| Formula | Symmetry | Case | Functional | Remark | Result |
|---|---|---|---|---|---|
| Al3ScO6 | P-3m1, No. 164 | Al_Sc^{0}, relative to the pure elements, supercell of 40 atoms | PET-OMat-S+D3(BJ) (machine-learned potential) | - | defect formation energy 1.44 eV |
| ordered AlP0.2As0.8 | R3m, No. 160 | - | PBE | - | cell length a 4.024 Å; c-axis lattice parameter 49.28 Å |
| MnP-type PdGe | Pnma | (010) surface, 3.6 Å film | PBE | - | vacuum work function 4.47 eV |
| Pd4Si3Ge | Pm | - | PET-OMAD-S (machine-learned potential) | - | Hill shear modulus 56.99 GPa; Young's modulus (Voigt–Reuss–Hill average) 152.1 GPa; highest Γ-point phonon frequency of the simulation cell 368.4 1/cm; E_mix (ref. PdGe and PdSi, both Pnma) 4.227 meV atom⁻¹; Hill-averaged Poisson ratio 0.334; aggregate compressional wave velocity V_P 5.299 km/s |
| Zn3MoN4 | Pmn21 | - | r2SCAN | - | calculated VBM–CBM gap 2.45 eV |
| GeSi5 | I-4m2, No. 119 | V_Ge^{0}, supercell of 30 atoms, under germanium-rich conditions | PBEsol | - | defect formation energy 3.32 eV |
| ZnSiO3 | R32 | Cd substituting for Zn, 1 in 8 | LDA | doubtful: it includes the strain energy of another functional's geometry | substitution energy 1.68 eV |
| silver (Ag) | - | slab model of the (0001) surface, thickness ~14 Å, Ti replacing the outermost Ag atoms | PBE | - | mean nearest-neighbour (NN) spacing 2.909 Å; vertical distance between the top and bottom atoms 11.95 Å; nearest-neighbor distance between a substituted site and the rest of the film 2.894 Å |